Calculated properties

Crystal  Symmetry  Functional  Result
LaAu2Sn2  P21/m, #11  r²SCAN  average imaginary part of the interband relative permittivity (800–2500 nm) 36
BaBi2Ga2O7  C2, #5  r²SCAN  conduction-band effective mass 0.97 m₀
TbRe2  P63/mmc, #194  r²SCAN  electronic density of states N(EF) with SO coupling 0.73 per eV per atom
Ir2MoIn  P4/mmm, #123  r²SCAN  volume per atom 16 Å3/atom
W4Mn  I4/m, #87  r²SCAN  net magnetic moment μ 0.0 μB per atom
TaRhPt2  P4/mmm, #123  r²SCAN  Re(ε) at 633 nm 27; imaginary part of the dielectric function at 633 nm 34
RbCaPu2Cl8  P2/m, #10  HSE  computed spin-resolved band gap (one channel) 6.60 eV
TiIr2Zn  Fm-3m, #225  r²SCAN  reflectance trough wavelength 470 nm; reflectance at the local minimum of the reflection spectrum 43 %